Simulation summary

compound	system	functional	remark	ground-state Bader charge of Mo [e]	QTAIM charge of Mo in the presence of the core hole, including the hole's charge [e]	range of initial-state Mo 3d5/2 core-level shifts among like atoms (max − min) [eV]
pristine Mo(110)	surface Mo atom (bonded to 10 Mo, and to O of the adsorbate; 0.1 Å above the adsorbate-free surface's top heavy atom; one of 2 alike) beside reacted AlMe2(OiPr) (split into C4H10AlO (on Mo) and CH3 (on Mo)), coverage = 0.89/nm2	r2SCAN on r2SCAN+rVV10 geometries	other products may be lower	0.11	-0.33	0.09